First-principles data

Within DFT (PBEsol), Rb2FeH4 in I4/mmm, No. 139 is found to have a magnetic moment of 0.29 μB per atom. A (10-10)-oriented film of Mg2Co3Ga (thickness t ≈ 8 Å (ordered-cell indices)) was studied in HSE06 hybrid DFT, where its magnetic moment equals 0.98 μB per atom. Within DFT (PBEsol), a (0001)-oriented film of Mn2Ga2Sn (approximately 15 Å thick, indexed in the ordered unit cell, with Cd on the outermost Ga sites) is found to have a magnetic moment of 0.99 μB per atom. Within DFT-LDA, NaCl-type PuAs is found to have a magnetic moment of 2.48 μB per atom. Measurements on it find a saturation moment per atom of 0.175 μB.